{"formula": "HfNi2ZnAl4", "sg": "I4/mmm", "xc": "GGA-PBEsol", "D(E) averaged from about 0.4 eV below to about 0.4 eV above EF [states/eV per atom]": 0.381}
{"formula": "AgCrTe2", "sg": "R-3m", "case": "(11-20) surface, 3.9 Å film", "xc": "r²SCAN", "net spin moment [μB per atom]": 0.75}
{"formula": "BaMg", "case": "(101)-oriented slab, about 12 Å thick, with calcium in place of the outermost barium", "xc": "r²SCAN", "WF [eV]": 2.96}
{"formula": "SnIn2GeP4", "sg": "Fmm2", "case": "neutral In-on-Sn antisite defect, 32-atom supercell, referenced to the pure elements", "xc": "SOGGA", "remark": "doubtful: it includes the strain energy of another functional's geometry", "defect formation energy [eV]": -0.15}
{"formula": "Ga5PSb4", "sg": "Imm2", "xc": "HSE06", "computed bandgap [eV]": 0.68}
{"formula": "K2MnHgCl6", "sg": "P-1", "case": "(110) surface, 10.8 Å film", "xc": "r²SCAN", "remark": "not the ground state", "VBM depth below vacuum [eV]": 6.42}
{"formula": "Ir3RhIn4", "sg": "I4/mmm", "xc": "GGA-PBEsol", "lowest Γ-point phonon frequency excluding acoustic modes (imaginary reported as negative) [1/cm]": 78.02}
{"formula": "Ba3Al5", "sg": "P63/mmc", "case": "In-for-Al substitution (3-fold site), 1/20 substitution", "xc": "r2SCAN+SOC", "D(E) averaged from about 0.4 eV below to about 0.4 eV above EF [states/eV per atom]": 0.427}